Computed values

dissociative attachment process e + SnH(OH)₂ → H + Sn(OH)₂⁻ in the gas phase; PBE0-D3(BJ)//ωB97X-D3(BJ) (remark: not checked against measurements); minimum energy thermochemically required for the reaction at 0 K: 0.35 eV
bare aluminum (111) facet, etch step SF6(g) → 3 F (each on 1 Al) + SF3 (near the surface, with no covalent bond to it), where the SF3 is held as a cation (SF6 breaking its S-F bond), 1.10 nm² cell; r2SCAN+rVV10 (remark: a structure isn't fully relaxed); change in zero-point energy from the adsorbed state to the transition state: -0.11 eV; zero-point energy correction to the transition-state energy, relative to the separated reactants: -0.11 eV
the reaction CH3CNHCH* → CH3CNHC* + H* on Ru(0001); harmonic transition-state theory on r2SCAN+rVV10//rev-vdW-DF2 (remark: the same calculation in rev-vdW-DF2 missed its lab check on barriers); log10 kf(200 °C) in s⁻¹: 11.1; log10 kf(300 °C) in s⁻¹: 11.4; log10 kf(400 °C) in s⁻¹: 11.7; log10(k_rev/s⁻¹) at 300 °C, per site at unit coverages: 6.7
a-InGaZnO₄ (low density, 4.75 g/cc), O atom (bonded to 1 In and 2 Ga; 2.59 Å from the defect) at interstitial H (charge -1; as H on metal; nearest metals Ga at 1.7 Å, Zn at 1.8 Å, Ga at 3.1 Å, In at 3.4 Å and In at 3.5 Å); r2SCAN (remark: not checked against measurements; a learned potential made the glass; usually not the lowest form at this charge; without the cell's charged background, about 0.2 eV higher per unit of positive charge; with the core hole its sign may differ); O 1s XPS binding energy shift (initial-state approximation) referenced to the mean of all O sites in the defect-free film: -0.12 eV; O 1s binding energy shift in the initial-state approximation, relative to the same atom without the defect: -0.68 eV
O₂ on the bare p(2×2)-reconstructed Ge(100) surface with buckled dimers, coverage 0.78 per nm², intact; r2SCAN+rVV10 (remark: this method missed its lab check; at best metastable, as a reacted form is lower in r2SCAN+rVV10); adsorbate binding energy Eb (more negative = stronger binding): -1.68 eV
a free-standing (100) film of 6 cation layers cut from tetragonal (P42/nmc) ZrO2, indexed on a 3.6 × 3.6 × 5.2 Å cell, bare; r2SCAN+rVV10 (remark: this method missed its lab check; the film left that phase as it relaxed, and what it became depends on the search); Δd_1,2/d_bulk (cation layers counted from the surface, average of both surfaces): -35.9 %; Δd_2,3/d_bulk (cation layers counted from the surface, average of both surfaces): 40.1 %; Δd_3,4/d_bulk (cation layers counted from the surface, average of both surfaces): -29.6 %
tetragonal (P42/nmc) ZrO₂:Y with Y at a cation-site fraction of 6.25% and compensating V_O at an O-site fraction of 1.56%, clamped to the polar phase's (111) plane at +2% biaxial strain, in its own lowest orientation, one quasi-random Zr30Y2O63 cell; r2SCAN+rVV10 (remark: the tetragonal cell is distorted, and is tetragonal only on average); ECN of Y: 7.6; average bond length of Y: 2.328 Å; ECN of Zr: 6.4; average bond length of Zr: 2.148 Å; ECN of O: 3.3; average bond length of O: 2.157 Å
[SiO₂(OH)₂]²⁻ + C₃H₆O₃ ⇌ [SiO(C₃H₄O₃)(OH)₂]²⁻ + H₂O in water, ligand, in any protonation state: L-lactate; ωB97M-V/SMD//B3LYP-D4 with 12 explicit outer waters (remark: not checked against measurements, and ωB97M-V/SMD's mean absolute error on binding constants is 1.8 log units); decimal logarithm of the equilibrium constant K at 25 °C: 7.0; standard Gibbs free energy of reaction at 25 °C: -40.2 kJ/mol
layer of adsorbed N atoms on Mo/Si-terminated tetragonal MoSi₂(110), 1.25 nm² cell; optB88-vdW//rev-vdW-DF2 (remark: not checked against measurements; the surface itself rearranges); mean reaction energy per adsorbate for forming the adlayer from N₂(g), at 5.6 nm⁻²: -0.81 eV; mean reaction energy per adsorbate for forming the adlayer from N₂(g), at 8.0 nm⁻²: -0.63 eV
pristine TiN(100), reaction [C4H7O]* + Hf(NMe2)4 → NMe2* + [C4H7O]Hf(NMe2)3* (Hf(NMe2)4 = tetrakis(dimethylamido)hafnium) at a full inhibitor layer of butanal (bound by butanal → C4H7O* + ½ H2; 5.6 per nm²), less one molecule per cell,, 1.78 nm² cell, gas at 10 Pa; transition-state theory on rev-vdW-DF2//r2SCAN+rVV10 (remark: not checked against measurements; an unconfirmed saddle; with estimated vibrations); log10 of the rate constant from the adsorbed state in s⁻¹ at 250 °C: -10.3
CH₃ on (2×1) Si₀.₅Ge₀.₅(100) with the dimer dangling bonds saturated by hydrogen, one H per dimer atom, coverage 0.82 per nm², intact; rev-vdW-DF2//r2SCAN+rVV10 (remark: not checked against measurements; one random arrangement of the alloy; at best metastable, as a reacted form is lower in r2SCAN+rVV10; a bond of the surface opens); adsorbate binding energy Eb (more negative = stronger binding): -1.36 eV
formation of the SnFBr₂⁺/F⁻ ion pair in electron collisions with free SnF₂Br₂ molecules; B2GP-PLYP-D3(BJ)//ωB97X-D3(BJ) (remark: not checked against measurements); minimum energy thermochemically required for the reaction at 0 K: 9.82 eV